First-principles data

crystal & space group & system & theory & remark & result \\
\hline
solid Hf(C6H6NO)2(OiPr)2 (C6H6NO has SMILES Cc1cccc([O-])n1) & - & molecular crystal, SG P21/c, 8 f.u./primitive cell, hypothetical packing modeled on the Ti analog & rev-vdW-DF2 & this method missed its lab check on differences between like compounds; this functional's sublimation energies depend on the pseudopotentials & static sublimation energy without vibrational contributions 133.8 kJ mol⁻¹; enthalpy of sublimation at 298 K, estimated as the static sublimation energy minus 2RT 128.8 kJ mol⁻¹; E_coh (relative to isolated molecules at the in-crystal geometry) 144.7 kJ mol⁻¹; ΔE_intra (crystal conformation → relaxed gas-phase conformation) -10.9 kJ mol⁻¹ \\
α-Al2O3 & R-3c & Cl on O's site next to La on Al's site, charge 0, spin 1/2, about C1 symmetry, nucleus: Cl with 3 Al at 2.13 to 2.25 Å and 1 La at 2.61 Å, part of the defect, 2.61 Å from the atom with the most spin & DD-PBE0 on HSE06 geometries & this charge is never the stable one & Voronoi spin population of the atom 0.057 electrons \\